| Formula | Space group | experiment | Theory | Formation energy [eV/atom] |
|---|---|---|---|---|
| SrAs2 (strontium arsenide) | P21/c | - | r2SCAN+rVV10 | -0.91 |
| Y8P3S4 | C2/m | - | DFT-r2SCAN | -2.00 |
| YCu3Sc2S6 (yttrium copper scandium sulfide) | P31m | - | DFT-r2SCAN | -1.52 |
| NaLi2As (sodium lithium arsenide) | Pnma | - | DFT-r2SCAN | -0.70 |
| PtSnSe | P213 | - | r2SCAN+rVV10 | -0.65 |
| ZnO2 (zinc oxide) | Pa-3 | formation enthalpy -300 kJ/mol, or -1.04 eV/atom | DFT-HSE06 | -0.78 |
| ZrTiIr2Sb2 (zirconium titanium iridium antimonide) | P-4m2 | - | DFT-HSE06 | -1.11 |
| Sc3C4 | Cmcm | - | DFT-r2SCAN | -0.55 |